Simulation summary

At the HSE06 level, Pb2ZnWO6 in I4/m shows a computed energy band gap of 3.4 eV.
At the HSE06 level, EuAgTeF in P4/nmm (-1.5% uniaxial strain along [110]) shows a computed energy band gap of 1.9 eV.
At the LDA level, ordered Na0.75Li0.25Se in Amm2 shows a computed energy band gap of 1.1 eV.
At the HSE12s level, Zr5Zn4Al in P4/mmm (remark: doubtful: it relaxed to a cell whose proportions differ from the given one's by over 8%) shows a computed energy band gap of 0.0 eV.
According to WC, Sr5Bi2OS in P4/mmm has a computed energy band gap of 0.8 eV.
At the LDA level, NaSnF2I in P2_1/m shows a computed energy band gap of 2.8 eV.
At the HSE06 level, NiMn2NbO6 in P1 shows a computed energy band gap of 2.7 eV.
At the HSEsol level, Zr2TaCu3 in P4/mmm shows a computed energy band gap of 0.0 eV.